Compound	Space group	System	Method	a [angstrom]	Lattice constant c [angstrom]	Average distance from the dopant site to its 16 nearest neighbors [angstrom]	Volumetric strain based on volume per atom [%]
Zr2PdAl3	R-3m	Y substituting for Zr, 1 in 8	r2SCAN	5.369	12.69	3.176	1.487